The band of the O-H stretch of hydrogen-bonded OH bonded to Si (one mode per cell) at the reacting site after the step O-MoOCl3* + NH3 → O-MoOCl2(NH2)* + HCl (earlier: MoOCl4 binds at O-H and loses Cl as HCl) on α-cristobalite SiO2(101) surface with 4.9 single silanol groups per nm² (computational cell 1.6 nm² in area) was studied in r2SCAN+rVV10 (remark: such values missed their lab check in r2SCAN+rVV10; the product may have lower forms; rough for a hydrogen-bonded group), where its Morse-estimated fundamental ν01 equals 3215 1/cm.
The band of the O-H stretch of hydrogen-bonded OH bonded to two Hf (the higher in wavenumber of 2 such; one mode per cell) at the reacting site after the step O-H* + MoO2Cl2 → O-MoO2Cl* + HCl on hydroxylated m-HfO2(001) with 7.6 bridging OH/nm² (computational cell 1.1 nm² in area) was studied in r2SCAN+rVV10 (remark: such values missed their lab check in r2SCAN+rVV10; the product may have lower forms; rough for a hydrogen-bonded group), where its Morse-estimated fundamental ν01 equals 3093 1/cm.
The band of the antisymmetric N-H stretch of weakly hydrogen-bonded NH2 bonded to Hf and Si (the higher in wavenumber of 2 such; one mode per cell) at the reacting site after the step N-H* + N-HfCl3* → (N)2HfCl2* + HCl (earlier: HfCl4 binds at N-H and loses Cl as HCl) on β-Si3N4(0001) covered with NH2 (6.0 nm⁻²) and NH (6.0 nm⁻²) (computational cell 1.5 nm² in area) was studied in r2SCAN+rVV10 (remark: such values missed their lab check in r2SCAN+rVV10; the product may have lower forms; rough for a hydrogen-bonded group), where its Morse-estimated fundamental ν01 equals 3385 1/cm.
Within r2SCAN+rVV10, the band of the O-H stretch of weakly hydrogen-bonded OH bonded to Si (3 modes per cell) at the reacting site after the step O-H* + HfCl4 → O-HfCl3* + HCl on 4H-SiC(0001) with 1 ML of OH atop the surface Si atoms (computational cell 1.0 nm² in area) (remark: an idealized termination; the product may have lower forms; rough for a hydrogen-bonded group) is found to have a Morse-estimated fundamental ν01 of 3495 1/cm.
The band of the O-H stretch of weakly hydrogen-bonded OH bonded to Ga (one mode per cell) at the reacting site before the step O-GaMe2* + H2O → O-GaMe(OH)* + CH4 (earlier: GaMe3 binds at O-H and loses Me as CH4) on amorphous InGaZnO4 slab bearing 6.9 OH per square nanometer of surface (computational cell 1.2 nm² in area) was studied in r2SCAN+rVV10 (remark: such values missed their lab check in r2SCAN+rVV10; one small patch, and a learned potential made the glass; rough for a hydrogen-bonded group), where its Morse-estimated fundamental ν01 equals 3502 1/cm.
Within r2SCAN+rVV10, the band of the O-H stretch of weakly hydrogen-bonded OH bonded to Al (one mode per cell) at the reacting site after the step O-H* + HfCl4 → O-HfCl3* + HCl on amorphous Al2O3 slab bearing 7.2 OH per square nanometer of surface (computational cell 1.1 nm² in area) (remark: such values missed their lab check in r2SCAN+rVV10; one small patch, and a learned potential made the glass; other bonds also changed, which the equation doesn't show; the product may have lower forms; rough for a hydrogen-bonded group) is found to have a Morse-estimated fundamental ν01 of 3642 1/cm.
Within r2SCAN+rVV10, the band of the O-H stretch of weakly hydrogen-bonded OH bonded to Ga (one mode per cell) at the reacting site after the step O-H* + MoO2Cl2 → O-MoO2Cl* + HCl on GaAs(110) surface with each top-layer Ga capped by one OH and each top-layer As by one H (computational cell 1.4 nm² in area) (remark: the product may have lower forms; rough for a hydrogen-bonded group) is found to have a Morse-estimated fundamental ν01 of 3516 1/cm.